Formula	System	Functional	Remark	Result
[11̄00]-tilt symmetric grain boundary on (112̄7) in hcp-Hf	-	r²SCAN + Landauer transport	this method missed its lab check; may depend on the cell's size	area-normalized resistance 2.07 fΩ m²; average reflection probability R 54.2 %; area-normalised Landauer conductance, G/A 0.2621 ×10¹⁵ S/m²
gaseous tetramethylethylenediamine (tmeda)	N atom (bonded to 3 C; one of 2 alike), isolated gas-phase molecule	PBEsol ΔSCF on r²SCAN+rVV10 geometries	-	vacuum-referenced N 1s core-level binding energy calibrated against one experimental peak 404.72 eV; N 1s chemical shift referenced to the nitrogen atom bonded to 3 H in the free NH₃ molecule -0.80 eV
aqueous oxidation of the Ge-Ge bond of GeH(GeH3)(SiH3)-GeH3 (a cluster model of SiGe) by HO2⁻	one-step oxidation, [etchant] = 1 M, 3 extra explicit H2O	ωB97M-V/SMD//B3LYP-D4	this method missed its lab check	Gibbs free energy of the reactant complex relative to the separated reactants at 25 °C 15.1 kJ mol⁻¹; G(product complex) − G(separated reactants) at 25 °C -309.9 kJ mol⁻¹
ZnEt2 adsorbed on Ge(100)-(2×1), with one H on each dimer atom	coverage 0.78 per nm², intact	r²SCAN+rVV10	at best metastable, as a reacted form is lower in r2SCAN+rVV10	minimum non-bonding separation of adsorbate Zn from surface H 2.39 Å